At the HSE06+D3(BJ) level, an O vacancy with 2 La in place of 2 Hf beside it near the interface of amorphous HfO2 on monolayer WSe2 (distance from interface 1 into the amorphous HfO<sub>2</sub>: 2.0 Å) (remark: one site in one model; shallow levels aren't counted) shows a stable net charge for a Fermi energy anywhere between the band edges of the WSe<sub>2</sub> monolayer of 0.00 e.